Simulation summary

In3Al3P2Sb3As in P1 | r2SCAN | volume: 28 Å³ per atom
B1 Ga1 N2 in P-6m2, No. 187, 1 GPa | DSH | theoretical electronic band gap: 3.6 eV
Au1 Bi1 Mg1 in P3m1, No. 156 | MACE-MPA-0 (machine-learned potential) | enthalpy of formation: -0.2 eV per atom
Cd1 Sb2 in P-3m1, No. 164 | PBEsol (remark: without LO-TO splitting) | top zone-centre optical mode: 138 1/cm